| formula | case | method | remark | isotropic part of the nitrogen-14 hyperfine tensor [MHz] | ¹⁴N dipolar HFCC A$_{dip}$ (A∥ = A$_{iso}$ + 2A_dip) [MHz] |
|---|---|---|---|---|---|
| AlN | complex formed by carbon on the nitrogen site and gallium on the aluminum site (CN–GaAl), charge 0, spin 1/2, about C1 symmetry, nucleus: N with 4 Al at 1.89 to 1.91 Å, 3.02 Å from the atom with the most spin | r²SCAN on HSE06 geometries | in a test radical the isotropic part was over 25% off the all-electron value | 5.10 | 2.41 |